Crystal; Space group; Method; Result
Ir1 O6 Sc2; P4₂/mnm; r2SCAN meta-GGA; "maximum local magnetic moment 1.10 μB; magnetization 0.00 T; lowest energy among non-FM spin configurations, referenced to FM -67 meV per magnetic atom"
Co6 Ir1; P6₃/m; r2SCAN meta-GGA; computed band gap E_g 0.00 eV